compound; space group; case; functional; remark; result
cubic SrTiO3; Pm-3m; Ir substituting for Sr, 1 in 8; DFT (r2SCAN); doubtful: the cell's symmetry or starting geometry may have kept it from a lower structure; "net spin magnetic moment per cell 3 Bohr magnetons; max. atomic spin moment m_s 2.463 Bohr magnetons"
SrLa2RuO6; R-3, #148; Cl_O defect, site fraction 1/24; DFT-PBEsol; -; "net spin magnetic moment per cell 7 Bohr magnetons; max. atomic spin moment m_s 1.189 Bohr magnetons"
InCrBF6; P1, #1; O_F defect (site 4 of 6), O doping level: 4.17%; DFT (r2SCAN); -; "net spin magnetic moment per cell 15 Bohr magnetons; max. atomic spin moment m_s 3.183 Bohr magnetons"
SrPbTi2O6; C2/m, #12; neutral Ti_Sr defect, supercell of 40 atoms; DFT-PBEsol; doubtful: it relaxed to a cell whose proportions differ from the given one's by over 8%; "net spin magnetic moment per cell 0.776 Bohr magnetons; max. atomic spin moment m_s 0.183 Bohr magnetons"
Hg3Zn5S3Se5; P3m1, #156; Ag_Hg defect (next to 4 S), site fraction 1/9; PBEsol+D3(BJ); doubtful; "net spin magnetic moment per cell 0.218 Bohr magnetons; max. atomic spin moment m_s 0.028 Bohr magnetons"
Ge2Sb4S3Te5; Cm, #8; Al_Ge defect (site 2 of 2), site fraction 1/6; r²SCAN+rVV10; doubtful: the moment doesn't fit the electron count, so bands are partly filled on this k-mesh; "net spin magnetic moment per cell 0.778 Bohr magnetons; max. atomic spin moment m_s 0.145 Bohr magnetons"
Mg3N2; Ia-3; Fe substituting for Mg, 1 in 24; DFT (r2SCAN); -; "net spin magnetic moment per cell 4 Bohr magnetons; max. atomic spin moment m_s 3.169 Bohr magnetons"
β-gallium nitride; -; Mn_Ga defect, site fraction 1/16; PBEsol+SOC; -; "net spin magnetic moment per cell 3.999 Bohr magnetons; max. atomic spin moment m_s 3.479 Bohr magnetons; max. abs. orbital moment on a single atom 0.078 Bohr magnetons"
NiWO4; P2/c; Cl substituting for O (next to 1 Ni and 2 W), 1 in 16; DFT-PBEsol; not the ground state; "net spin magnetic moment per cell 7 Bohr magnetons; max. atomic spin moment m_s 1.444 Bohr magnetons"
MnPt7; I4/mmm, #139; neutral Vac_Mn defect, supercell of 32 atoms; DFT-PBEsol; doubtful; net spin magnetic moment per cell 5.06 Bohr magnetons
cubic double perovskite strontium aluminum niobate; -; Hg_Al defect, site fraction 1/4; DFT (r2SCAN); doubtful; "net spin magnetic moment per cell 1 Bohr magnetons; max. atomic spin moment m_s 0.271 Bohr magnetons"
copper(II) tetracyanoborate; -; P_N defect (site 1 of 3) in a sheet, site fraction 1/8; r²SCAN+D4; -; "net spin magnetic moment per cell 1 Bohr magnetons; max. atomic spin moment m_s 0.753 Bohr magnetons"
α-nickel molybdate; C2/m, #12; Al_Ni defect (site 1 of 2), site fraction 1/4; r²SCAN+rVV10; -; "net spin magnetic moment per cell 5 Bohr magnetons; max. atomic spin moment m_s 1.635 Bohr magnetons"
melilite-type Sr2MnSi2O7; -; neutral Vac_O defect (site 1 of 3), supercell of 48 atoms; r²SCAN+rVV10; -; "net spin magnetic moment per cell 20 Bohr magnetons; max. atomic spin moment m_s 4.206 Bohr magnetons"
CuBS2; I-42d; Ni substituting for Cu, 1 in 8; DFT (r2SCAN); -; "net spin magnetic moment per cell 1 Bohr magnetons; max. atomic spin moment m_s 0.779 Bohr magnetons"
epsilon-molybdenum trioxide; -; Pd_Mo defect, site fraction 1/8; r²SCAN+rVV10; -; "net spin magnetic moment per cell 2 Bohr magnetons; max. atomic spin moment m_s 0.821 Bohr magnetons"
AuRhO2; P63/mmc; neutral Au-on-Rh antisite, 32-atom cell; AK13; -; "net spin magnetic moment per cell 1.992 Bohr magnetons; max. atomic spin moment m_s 0.770 Bohr magnetons"
2H-ScCuO2; -; Nb_Sc defect, site fraction 1/8; AK13; -; "net spin magnetic moment per cell 2.001 Bohr magnetons; max. atomic spin moment m_s 1.592 Bohr magnetons"
La3MnGaSe7; P63; Te substituting for Se (site 2 of 3), 1 in 28; DFT (LDA); not the ground state; "net spin magnetic moment per cell 20 Bohr magnetons; max. atomic spin moment m_s 4.570 Bohr magnetons"
ordered Mg0.125Zn0.875O; Cm, #8; neutral Vac_Zn defect (site 3 of 7), supercell of 32 atoms; DFT (r2SCAN); -; "net spin magnetic moment per cell 1.993 Bohr magnetons; max. atomic spin moment m_s 0.404 Bohr magnetons"
BiCrF6; R-3, #148; neutral Bi_Cr defect, supercell of 32 atoms; DFT (r2SCAN); -; "net spin magnetic moment per cell 9 Bohr magnetons; max. atomic spin moment m_s 2.541 Bohr magnetons"
Li2MgCoF6; R3; Na substituting for Li (6-fold site), 1 in 8; MS0; -; "net spin magnetic moment per cell 12 Bohr magnetons; max. atomic spin moment m_s 2.782 Bohr magnetons"
scheelite-type strontium molybdate; I4_1/a, #88; Ce_Mo defect, site fraction 1/4; DFT (r2SCAN); -; "net spin magnetic moment per cell 2 Bohr magnetons; max. atomic spin moment m_s 0.391 Bohr magnetons"
BaSi4O9; P-6c2, #188; Re_Si defect (4-fold site), site fraction 1/8; r²SCAN+D3(BJ)-ATM; -; "net spin magnetic moment per cell 1 Bohr magnetons; max. atomic spin moment m_s 0.512 Bohr magnetons"
spinel GeCu2O4; -; Cl_O defect, site fraction 1/16; hybrid DFT (HSE06); doubtful; "net spin magnetic moment per cell 0.500 Bohr magnetons; max. atomic spin moment m_s 0.758 Bohr magnetons"
CsKNa2Te2; P4mm; neutral Cs vacancy, 24-atom cell; WC; doubtful; "net spin magnetic moment per cell 0.327 Bohr magnetons; max. atomic spin moment m_s 0.048 Bohr magnetons"
CaInCl3; Cmcm, #63; neutral Vac_Cl defect (site 2 of 2), supercell of 30 atoms; DFT (LDA); doubtful: a missing or small moment may come from starting with too little spin, or none; "net spin magnetic moment per cell 0.000 Bohr magnetons; max. atomic spin moment m_s 0.000 Bohr magnetons"
sodium tetrathiotantalate; I-42m, #121; Cd_Na defect (site 1 of 2), site fraction 1/15; DFT (LDA); doubtful: the moment doesn't fit the electron count, so bands are partly filled on this k-mesh; "net spin magnetic moment per cell 0.669 Bohr magnetons; max. atomic spin moment m_s 0.137 Bohr magnetons"
reidite (ZrSiO4); I41/a; Ru substituting for Zr, 1 in 4; DFT (r2SCAN); -; net spin magnetic moment per cell 2 Bohr magnetons
Hf2Zr3TiN6; C2/m, #12; vanadium at the Hf position, site fraction 1/6; DFT-PBEsol; doubtful; net spin magnetic moment per cell 0.611 Bohr magnetons
Bi2Sb2S3Te3; -; Pb_Bi defect in a sheet, site fraction 1/4; r²SCAN+rVV10; doubtful; "net spin magnetic moment per cell 1 Bohr magnetons; max. atomic spin moment m_s 0.137 Bohr magnetons"
h-tungsten trioxide; P6/mmm, #191; Pt_W defect, Pt doping level: 11.1%; TASK; -; "net spin magnetic moment per cell 1.994 Bohr magnetons; max. atomic spin moment m_s 0.560 Bohr magnetons"